Computed values

PBE predicts that Pd3Ga2Sb2 in C2/m has a mean distance from the Pd site to its first shell of neighbours of 2.789 Å. PBEsol gives monoclinic Ge3Ni4Pd4Si5 in Pm, #6 a mean distance from the Pd site to its first shell of neighbours of 2.544 Å.